Simulation summary

We ran DFT-LDA on cation–anion codoped Pca2₁ HfO₂ (La on 6.25% of cation sites, F on 3.12% of anion sites) (stress-free, one quasi-random Hf30La2O62F2 cell, single domain, axis 1 the long one and 3 along the polarization as counted from fluorite) (remark: not checked against measurements) and found that its piezoelectric constant d33 is -2.8 pm/V, its piezoelectric constant d31 is -1.9 pm/V, its piezoelectric constant d32 is -1.2 pm/V, its piezoelectric constant d15 is -1.8 pm/V, its piezoelectric constant d24 is 8.6 pm/V and its piezoelectric constant d33,f of a clamped film (along c) is -3.89 pm/V.